Calculated properties

With r²SCAN+rVV10, we obtain for CmPS3 [P21/c] a largest atomic moment of 6.67 μB, a magnetisation of 0.00 T and a lead of parallel spins over the best other order of -9 meV per magnetic atom.